Calculated properties

When a (10-10) surface slab of Hf2Ni4ZnGa (with a thickness of about 10 Å) is calculated with DFT (r2SCAN), the work function is 3.82 eV.